According to ωB97M-V/SMD//B3LYP-D4, the second transition state in the aqueous cleavage of the Si-C bond of Si(OH)3-CH3 (a cluster model of a low-k organosilicate) by OH⁻ with N(CH3)4⁺ (3 further explicit waters, etchant at 1 mol/L, its parts already together, associative path; at this point: Si-C breaks and H transfer) has a Si-C Wiberg bond order (bond to the leaving group) of 0.18, a net atomic charge of the silicon centre from intrinsic atomic orbitals of 1.88 e and an intrinsic atomic orbital (IAO) charge of the departing carbon of -1.08 e.